Calculated properties

* Al(N(CH3)2)Cp adsorbed on Al-terminated Al3Ta(110): rev-vdW-DF2 shortest Al–Ta bond length between adsorbate and surface 2.63 Å, shortest aluminum-aluminum bond from adsorbate to surface 2.73 Å, shortest N–Al bond length between adsorbate and surface 2.04 Å, adsorbate Al–N bond length 1.97 Å, adsorbate C–N bond length 1.48 Å, r_max(Al–C), adsorbate-internal bonds 2.52 Å